Computed values

Within r2SCAN, the (100) surface of Zr2ZnAl (I4/mmm) (10.7 Å film) is found to have a surface energy per unit area of 1.66 J m⁻².